1. Mg23Zn8SnS32 (space group #111): r2SCANh formation energy -1.44 eV per atom
2. SrNdCuS3 (space group #62): r²SCAN formation energy -1.92 eV per atom
3. Na3MoO4 (space group #31): r2SCAN+U+rVV10 formation energy -1.94 eV per atom
4. FeZn (space group #221), no spin: r²SCAN formation energy 0.65 eV per atom
5. FeCu3Al4 (space group #123): r²SCAN formation energy -0.22 eV per atom
6. tetragonal LaVO4 (space group I41/amd): r2SCAN+rVV10 formation energy -3.33 eV per atom
7. Ti5Ir (space group #65): r²SCAN formation energy -0.36 eV per atom
8. BeAl2SiP4 (space group #121): r²SCAN formation energy -0.57 eV per atom
9. Cu2HgSiTe3S (space group Cm): r²SCAN formation energy -0.21 eV per atom
10. PtAg3 (space group #221): r²SCAN formation energy -0.02 eV per atom
11. Ca5CePd6 (space group Cmmm): r²SCAN formation energy -0.68 eV per atom
12. Ba7CdAl16O32 (space group #1): r2SCAN0 formation energy -3.29 eV per atom
13. FeGaAl (space group #107): r²SCAN formation energy -0.12 eV per atom
14. CaAu3Sn2 (space group C2/m): r²SCAN formation energy -0.45 eV per atom
15. Li4Ho3Sn4 (space group #71): r²SCAN formation energy -0.67 eV per atom
16. CaAuBi (space group #186): r2SCAN+rVV10 formation energy -0.76 eV per atom
17. Zr4Zn2O (space group #227): r²SCAN formation energy -1.05 eV per atom
18. AgAlCr4Se8 (space group #216): r²SCAN formation energy -0.82 eV per atom
19. Pd3Pt2Sb (space group #65): r²SCAN formation energy -0.26 eV per atom
20. Li15AgTa16O48 (space group #2): r2SCANh formation energy -2.81 eV per atom
21. chalcopyrite ZnSiAs2 (space group I-42d): r²SCAN formation energy -0.28 eV per atom; vs experiment: formation enthalpy = -92.9 kJ/mol
22. inverse perovskite Sr3GeO (space group #62): r2SCAN+rVV10 formation energy -1.64 eV per atom
23. WBSe (space group #166): r2SCAN+rVV10 formation energy -0.33 eV per atom
24. Hg2SbI (space group #115), no spin: r2SCAN+rVV10 formation energy -0.07 eV per atom